Calculated properties

We ran r²SCAN+rVV10 on hexagonal WS₂ in No. 194 (2H polytype, [101̄0] uniaxial tension, all other stress components zero) and found that its distance between the W-S neighbours that the load stretches most (at 12.5% tensile strain) is 2.533 Å, its distance between the W-S neighbours that the load stretches most (at 15% tensile strain) is 2.566 Å, its distance between the W-S neighbours that the load stretches most (at 17.5% tensile strain) is 2.601 Å, its distance between the W-S neighbours that the load stretches most (at 20% tensile strain) is 2.641 Å, its distance between the W-S neighbours that the load stretches most (at 22.5% tensile strain) is 2.685 Å and its distance between the W-S neighbours that the load stretches most (at 25% tensile strain) is 2.738 Å.